Simulation summary

When gaseous FeCp2⁺ (doublet, cation of: bis(cyclopentadienyl)iron) is calculated with ωB97X-D3(BJ), the shortest Fe-C distance (center to ligand) is 2.058 Å, the longest Fe-C distance (center to ligand) is 2.116 Å and the Cp-Fe-Cp angle is 180 degrees.
When gaseous FeCpCl(CO) (name: carbonylchloro(cyclopentadienyl)iron) is calculated with ωB97X-D3(BJ) (remark: a ground state's spin is unsure), the shortest Fe-C distance (center to ligand) is 1.837 Å, the longest Fe-C distance (center to ligand) is 2.196 Å, the Fe-Cl distance is 2.184 Å, the C-Fe-Cl angle is 94 degrees, the C-Fe-Cp angle is 133 degrees and the Cl-Fe-Cp angle is 133 degrees.
We ran ωB97X-D3(BJ) on gaseous FeCpH(CO)2⁺ (doublet, cation of: dicarbonyl(cyclopentadienyl)hydridoiron) and found that its shortest Fe-C distance (center to ligand) is 1.861 Å, its longest Fe-C distance (center to ligand) is 2.116 Å, its Fe-H distance (center to ligand) is 1.485 Å, its C-Fe-C angle is 103 degrees, its C-Fe-Cp angle is 129 degrees and its C-Fe-H angle is 78 degrees.
When gaseous Fe(CO)4(SMe2) (name: tetracarbonyl(dimethyl sulfide)iron) is calculated with ωB97X-D3(BJ), the shortest Fe-C distance (center to ligand) is 1.786 Å, the longest Fe-C distance (center to ligand) is 1.794 Å, the Fe-S distance is 2.279 Å, the smallest C-Fe-C angle is 91 degrees, the largest C-Fe-C angle is 121 degrees and the smallest C-Fe-S angle is 88 degrees.